Simulation summary

Ta2NbSe6H3 (Cm, No. 8) by HSE06+D3 → average distance from Ta to its 3 nearest neighbors 1.964 angstrom, average distance from Nb to its 3 nearest neighbors 1.952 angstrom